## BeO (space group Fm$\bar{3}$m, #225)
HSE06 with spin-orbit coupling where it matters, over all directions results
mean electron effective mass: 0.44 electron masses

## LaAuO$_2$ (space group R$\bar{3}$m, #166)
HSE06 with spin-orbit coupling where it matters, over all directions results
mean electron effective mass: 0.43 electron masses

## K2AgNbS4 (space group Fddd)
r²SCAN+rVV10 results
mean electron effective mass: 2.59 electron masses

## BN (space group P6$_3$mc, #186)
r²SCAN+rVV10, without spin-orbit coupling, over all directions results
mean electron effective mass: 0.50 electron masses